[optB88-vdW//rev-vdW-DF2] reaction Si(CH3)2(OC(CF3)(CHC(CF3)(O)))* → hfac* + Si(CH3)2* on Ru(0001), hfac: hexafluoroacetylacetonate (remark: the same calculation in rev-vdW-DF2 missed its lab check): activation barrier from the adsorbed reactant = 0.44 eV
[rev-vdW-DF2] reaction Al(CH3CH(CH2)CH3)(EtCp)* → Al(EtCp)* + CH3CH(CH2)CH3* on Al/Ni-terminated NiAl(110) (remark: this method missed its lab check): activation barrier from the adsorbed reactant = 0.36 eV